## sodium nickel fluoride (space group Cmcm, orthorhombic)
DFT-PBEsol results
heat of formation: -2.08 eV atom⁻¹

## ordered Sn0.5Ge0.5 (space group P63/mmc, hexagonal)
AM05+SOC results
remark: doubtful: it includes the strain energy of another functional's geometry
heat of formation: 0.17 eV atom⁻¹

## europium thiosilicate (space group P21/m, monoclinic)
PBE+U results
heat of formation: -1.84 eV atom⁻¹

## ordered Ba0.5Sr0.5NbO3 (space group P4/mmm, tetragonal)
DFT-PBE results
heat of formation: -2.86 eV atom⁻¹

## CaB2SnO6 (space group R-3)
LAK results
heat of formation: -2.71 eV atom⁻¹

## Ni4TiGeO8 (space group F-43m, cubic)
DFT (LDA) results
remark: not the ground state; doubtful: it includes the strain energy of another functional's geometry
heat of formation: -1.71 eV atom⁻¹

## rock salt titanium carbide
DFT-PBEsol results
heat of formation: -0.90 eV atom⁻¹
observed: formation enthalpy -43.9 kcal/mol, or -0.952 eV/atom (cubic face-centered)

## Ag2InSn (space group P4/mmm)
r2SCAN+rVV10 results
remark: doubtful: it includes the strain energy of another functional's geometry
heat of formation: 0.07 eV atom⁻¹

## ordered In0.6Ga0.4P0.6As0.4 (space group Imm2, orthorhombic)
DFT-PBEsol results
heat of formation: -0.24 eV atom⁻¹

## Co3N4 (space group Fd-3m, cubic)
WC results
remark: doubtful: it includes the strain energy of another functional's geometry
heat of formation: 0.29 eV atom⁻¹

## In3P2As (space group P3m1, trigonal)
DFT-PBEsol results
heat of formation: -0.19 eV atom⁻¹

## MoPdGe (space group P4/nmm, tetragonal)
WC results
heat of formation: -0.13 eV atom⁻¹

## LiRhIn2 (space group Fm-3m, cubic)
DFT (LDA) results
remark: doubtful: it includes the strain energy of another functional's geometry
heat of formation: -0.47 eV atom⁻¹

## 6R-calcium digermanide (space group R-3m, rhombohedral)
PBE+D3(BJ) results
remark: doubtful: it includes the strain energy of another functional's geometry
heat of formation: -0.53 eV atom⁻¹

## Ca2MnSi3 (space group P6/mmm, hexagonal)
DFT-PBE results
heat of formation: 0.45 eV atom⁻¹

## SnGeBi2Se5 (space group R3m, rhombohedral)
rev-vdW-DF2 results
heat of formation: -0.34 eV atom⁻¹

## HgP4 (space group P41212, tetragonal)
DFT (LDA) results
remark: doubtful: it includes the strain energy of another functional's geometry
heat of formation: 0.05 eV atom⁻¹

## Zr2Co2In (space group P4/mbm, tetragonal)
DFT-PBE results
heat of formation: -0.36 eV atom⁻¹

## coesite (SiO2) (space group C2/c)
PBE+D3(BJ) results
heat of formation: -2.75 eV atom⁻¹
observed: formation enthalpy -906 kJ/mol (coesite)

## CSn3 (space group P-4m2, tetragonal)
PET-OMat-S (machine-learned potential) results
heat of formation: 0.59 eV atom⁻¹

## Mo2Ti3N5 (space group I4/mmm, tetragonal)
DFT-PBEsol results
heat of formation: -1.30 eV atom⁻¹

## HAsTe3 (space group R-3, rhombohedral)
DFT-r2SCAN results
remark: doubtful: it includes the strain energy of another functional's geometry
heat of formation: 0.34 eV atom⁻¹

## ordered Cd0.5Hg0.5S0.5Te0.5 (space group R3m, rhombohedral)
DFT (LDA) results
heat of formation: -0.31 eV atom⁻¹

## Ag4Rh2HgSi (space group R3m, rhombohedral)
DFT-PBEsol results
remark: doubtful: it includes the strain energy of another functional's geometry
heat of formation: 0.01 eV atom⁻¹

## wurtzite InN (space group P63mc)
PW91 results
remark: doubtful: it includes the strain energy of another functional's geometry
heat of formation: 0.08 eV atom⁻¹
observed: formation enthalpy -4.2 kcal/mol (298 K)

## MnFePtNi (space group Pmmm)
DFT-PBE results
heat of formation: -0.12 eV atom⁻¹

## Sr2NbPbO6 (space group P4/mmm, tetragonal)
DFT (LDA) results
heat of formation: -2.75 eV atom⁻¹

## ordered Ga0.5In0.5SbTe3, ultrathin sheet
DFT-PBEsol results
heat of formation: -0.12 eV atom⁻¹

## NiCd (space group P-6m2, hexagonal)
DFT (LDA) results
heat of formation: 0.18 eV atom⁻¹

## ordered Sc2Se1.5Te1.5 (space group P2/m, monoclinic)
DFT-PBE results
remark: doubtful: it includes the strain energy of another functional's geometry
heat of formation: -1.37 eV atom⁻¹

## CuHfTiAs3 (space group Pmm2, orthorhombic)
DFT (LDA) results
heat of formation: -0.65 eV atom⁻¹

## CuPt (space group Pm-3m, cubic)
PET-MAD-S 1.6 (machine-learned potential) results
heat of formation: -0.13 eV atom⁻¹